DFT results

Ti4TaN4 [I4/m], (100) surface, 13.3 Å film by WC => work function 2.67 eV
1T-Ta2CS2, nanosheet, 3 layers by rVV10 => work function 5.54 eV
Ca2Au2Al [C2/c], (100) surface plane, 4.9 Å film by r2SCAN => work function 2.84 eV
Ca2Bi3 [C2/m], (110) surface plane, 12.0 Å film by r2SCAN+SOC => work function 3.69 eV
SrLaGa2 [P21/m], (010) surface plane, 10.8 Å film by rMS-RPBEl => work function 2.72 eV
Ag6Al [C2/m], (001) surface plane, 12.6 Å film by HSE06 => work function 3.98 eV
SrPt2Zn4 [P42/mnm], (100) surface plane, 11.5 Å film by r2SCAN+SOC => work function 4.02 eV
NbWMo2 [F-43m], (110) surface plane, 9.0 Å film by r2SCAN+SOC => work function 4.59 eV
Sr2CuWO6 [I4/m], (100) surface, 5.4 Å film by PBEsol => work function 5.08 eV
Ta [Im-3m], (001) surface plane, 4.9 Å film by WC => work function 3.82 eV [experimental value: work function = 4.15 eV (single crystal, (001) face)]
MgNi2Sb [Fm-3m], (110) surface plane, 8.6 Å film by PBEsol => work function 4.06 eV
Pd2Te [I4/mmm], (001) surface plane, 4.1 Å film by PBEsol => work function 4.31 eV